1. HfMnIrRh [F-43m], (110) facet, 4.4 Å film: GGA-PBEsol average nearest-neighbour interatomic distance 2.587 Å, film thickness measured between the outermost atomic centers 2.360 Å, separation of the closest pair of atoms 2.570 Å
2. U2Rh2In [P4/mbm], (100) facet, 11.3 Å film: GGA-PBEsol average nearest-neighbour interatomic distance 2.738 Å, film thickness measured between the outermost atomic centers 9.753 Å, separation of the closest pair of atoms 2.691 Å
3. HgZn2Te3 [Cc], (010) facet, 6.6 Å film: HSE06 average nearest-neighbour interatomic distance 2.634 Å, film thickness measured between the outermost atomic centers 4.677 Å, separation of the closest pair of atoms 2.591 Å
4. CaGa3Al [I4mm], (100) facet, 8.6 Å film: r²SCAN average nearest-neighbour interatomic distance 2.724 Å, film thickness measured between the outermost atomic centers 6.832 Å, separation of the closest pair of atoms 2.543 Å
5. TlInSe, (100) slab, about 11 Å thick (on the ordered crystal's own axes), with Ag for the outermost Tl: GGA-PBEsol average nearest-neighbour interatomic distance 2.781 Å, vertical distance between the top and bottom atoms 8.984 Å, substituent–host NN distance in the slab 2.577 Å
6. AgCu9 [C2/m], (100) facet, 8.1 Å film: r²SCAN average nearest-neighbour interatomic distance 2.461 Å, film thickness measured between the outermost atomic centers 7.155 Å, separation of the closest pair of atoms 2.409 Å
7. BaIr4In6, (001) slab, about 10 Å thick (on the ordered crystal's own axes), with Ga for the outermost In: GGA-PBEsol average nearest-neighbour interatomic distance 2.598 Å, vertical distance between the top and bottom atoms 8.316 Å, substituent–host NN distance in the slab 2.491 Å
8. CrRu2 [C2/m], (001) facet, 12.0 Å film: GGA-PBEsol average nearest-neighbour interatomic distance 2.543 Å, film thickness measured between the outermost atomic centers 10.32 Å, separation of the closest pair of atoms 2.500 Å
9. Nb3W4Mo4, (100) slab, about 14 Å thick (on the ordered crystal's own axes), with Al for the outermost W: GGA-PBEsol average nearest-neighbour interatomic distance 2.704 Å, vertical distance between the top and bottom atoms 12.79 Å, substituent–host NN distance in the slab 2.660 Å
10. RuNi4 [Immm], (010) facet, 5.3 Å film: GGA-PBEsol average nearest-neighbour interatomic distance 2.439 Å, film thickness measured between the outermost atomic centers 3.575 Å, separation of the closest pair of atoms 2.430 Å
11. ZrICl [C2/m], two-dimensional crystal, 1 layer: HSE06+D3 average nearest-neighbour interatomic distance 2.742 Å, vertical distance between the top and bottom atoms 4.429 Å, unit-cell parameter a 3.552 Å, unit cell dimension b 6.380 Å
12. NbV2Ga2, (001) slab, about 10 Å thick ({110} on the underlying tetragonal axes), with Ti for the outermost V: GGA-PBEsol average nearest-neighbour interatomic distance 2.612 Å, vertical distance between the top and bottom atoms 8.469 Å, substituent–host NN distance in the slab 2.595 Å